Simulation summary

bare Cu(111), tricarbonyl(1,3-cyclohexadiene)ruthenium adsorbed on a full inhibitor layer of aniline (bound by aniline → C6H6N* + ½ H2; 5.4 per nm²), 1.48 nm² cell | r2SCAN+rVV10 | shortest ruthenium–hydrogen distance, from the molecule to an inhibitor: 3.11 angstrom | z(Ru, precursor) − z(top heavy atom, undisturbed layer): 3.9 angstrom | adsorbate net charge from Bader analysis: -0.01 e